Simulation summary

niobium nitride (Nb3N) in P-6m2, hexagonal / DFT (r2SCAN) / theoretical density: 8.07 g/cc / atomization energy per atom: 6.46 eV atom⁻¹ / DOS at the Fermi level: 0.825 per eV per atom
rhodium monoarsenide (RhAs) in P2_1/c, monoclinic, non-spin-polarized / r2SCAN+rVV10 / theoretical density: 9.22 g/cc / atomization energy per atom: 4.95 eV atom⁻¹ / DOS at the Fermi level: 0.254 per eV per atom [experiment: RhAs (cherepanovite, Pnma): density = 9.72 g/cm³]
Bi2Ge2O7 in Ima2, orthorhombic, non-spin-polarized / DFT (r2SCAN) / theoretical density: 8.36 g/cc / atomization energy per atom: 4.49 eV atom⁻¹
GeSbBr8 in C2, monoclinic / r2SCAN+rVV10 / theoretical density: 4.11 g/cc / decomposition energy ΔE_d (compound minus competing phases): 17 meV per atom / atomization energy per atom: 2.45 eV atom⁻¹
copper titanium oxide (Cu2Ti2O5) in C2/m, monoclinic / DFT (r2SCAN) / theoretical density: 3.83 g/cc / decomposition energy ΔE_d (compound minus competing phases): 84 meV per atom / atomization energy per atom: 5.79 eV atom⁻¹
magnesium silicofluoride (MgSiF6) in P-31c, trigonal / DFT (r2SCAN) / theoretical density: 3.36 g/cc / decomposition energy ΔE_d (compound minus competing phases): 22 meV per atom / atomization energy per atom: 5.05 eV atom⁻¹
zinc aluminum selenide (ZnAl2Se4) in C2/m, monoclinic / DFT (r2SCAN) / theoretical density: 4.83 g/cc / decomposition energy ΔE_d (compound minus competing phases): 169 meV per atom / atomization energy per atom: 3.50 eV atom⁻¹ [experiment: ZnAl2Se4 (I-4): density = 4.37 g/cm³ (direct experimental density, not x-ray)]
titanium manganese carbide (Ti5Mn3C) in P4/mmm, tetragonal / DFT (PBEsol) / theoretical density: 6.05 g/cc / decomposition energy ΔE_d (compound minus competing phases): 27 meV per atom / DOS at the Fermi level: 0.75 per eV per atom
zinc molybdenum nitride (ZnMoN2) in P6_3/mmc, hexagonal / DFT (r2SCAN) / theoretical density: 7.96 g/cc / atomization energy per atom: 4.58 eV atom⁻¹
lanthanum iridium silicide (LaIrSi) in P2_13, cubic / revTPSS / theoretical density: 9.23 g/cc / DOS at the Fermi level: 0.31 per eV per atom
boric oxide (B2O3) in P6_3, hexagonal / r2SCAN+rVV10 / theoretical density: 1.11 g/cc / decomposition energy ΔE_d (compound minus competing phases): 103 meV per atom / atomization energy per atom: 6.71 eV atom⁻¹ [experiment: B2O3 (amorphous): density = 1.81 g/cm³ (quenched glass); B2O3 (phase not stated): cohesive energy = 3145.7 kJ/mol (298.15 K, enthalpy of atomisation at 298 K)]
lead titanium oxide (Pb2TiO6) in Pbcn, orthorhombic / DFT (r2SCAN) / theoretical density: 8.30 g/cc / decomposition energy ΔE_d (compound minus competing phases): 7 meV per atom / atomization energy per atom: 4.78 eV atom⁻¹